Q: What does DD-PBE0 on HSE06 geometries give for the As-H pair (As_{Si}–Hᵢ) in 4H-SiC (4H polytype, charge +1, spin 1/2, on the quasi-cubic site of Si, about Cs symmetry, nucleus: Si with 4 C at 1.87 to 1.88 Å and 1 H at 2.10 Å, 3.23 Å from the atom with the most spin, mean of 2 alike) (remark: this charge is never the stable one; the isotropic part lacks core polarization)?
A: The isotropic ²⁹Si hyperfine coupling a is -34.3 MHz and the axial ²⁹Si hyperfine coupling b (A∥ = a + 2b) is -1.27 MHz.

Q: What does DD-PBE0 on HSE06 geometries give for the Ag-H pair (Ag_{Si}–Hᵢ) in Si (charge -1, spin 1/2, about Cs symmetry, nucleus: Si with 3 Si at 2.32 to 2.36 Å and 1 Ag at 2.46 Å, with the most spin, mean of 2 alike) (remark: not fully relaxed; the isotropic part lacks core polarization)?
A: The isotropic ²⁹Si hyperfine coupling a is -114 MHz and the axial ²⁹Si hyperfine coupling b (A∥ = a + 2b) is -23.7 MHz.

Task: estimate the DD-PBE0 on HSE06 geometries result for Fe on the Si site in β-Si₃N₄ (space group P6₃/m, No. 176) (charge +1, spin 5/2, about Cs symmetry, nucleus: Si with 4 N at 1.71 to 1.76 Å, 3.23 Å from the atom with the most spin) (remark: a state with opposed spins is lower; not HSE06's ground state; the isotropic part lacks core polarization).
Answer: isotropic ²⁹Si hyperfine coupling a 4.54 MHz and axial ²⁹Si hyperfine coupling b (A∥ = a + 2b) -0.41 MHz

Q: What does PBEsol on HSE06 geometries give for the B-P pair (B_{Si}–P_{Si}) in quartz (SiO₂) (space group P3₂21, No. 154) (charge +1, spin 1/2, about C1 symmetry, nucleus: Si with 4 O at 1.59 to 1.67 Å, 1.67 Å from the atom with the most spin) (remark: the isotropic part lacks core polarization)?
A: The isotropic ²⁹Si hyperfine coupling a is 15.0 MHz and the axial ²⁹Si hyperfine coupling b (A∥ = a + 2b) is -0.54 MHz.